compound; symmetry; theory; remark; mixing energy relative to RhPtO4 and IrPtO4 in the Cmmm structure [meV/atom]
orthorhombic IrRhPt2O8; No. 71; optB86b-vdW; doubtful: it includes the strain energy of another functional's geometry; -6.377